diffusive transport of molybdenum along the Σ3[1-10](111) symmetric tilt GB in iridium (fcc) by DFT-PBEsol (remark: the same calculation in r2SCAN missed its lab check) => Mo_Ir–V_Ir pair migration barrier along [1-10] 2.77 eV, Mo_Ir–V_Ir pair migration barrier along [11-2] 2.77 eV